Computed values

[optB88-vdW//rev-vdW-DF2] MoOF3(a) → MoOF2(a) + F(a) on the Mo(111) facet (remark: the same calculation in rev-vdW-DF2 missed its lab check; no saddle was found on the path; the top lies below the separated reactants or products): energy barrier of the proposed pathway from the adsorbed reactant = -0.01 eV
[rev-vdW-DF2] RuO2(a) → RuO(a) + O(a) on the Ru(0001) surface with a preadsorbed silicon density of 15.7 atoms/nm², 1.02 nm² cell (remark: this method missed its lab check on clean surfaces' barriers; the layer is metastable; no saddle was found on the path): energy barrier of the proposed pathway from the adsorbed reactant = 0.09 eV, maximum of the proposed path's energy profile (separately adsorbed products set to zero) = 0.47 eV, maximum energy along the proposed reaction path, relative to the gas-phase reactant = -6.26 eV